PBE+U gives CrCoSbO6 [P42nm] a theoretical Eg sampled on the k-grid (possibly larger than the full-zone gap, set to 0 when less than 0.1 eV) of 0.36 eV.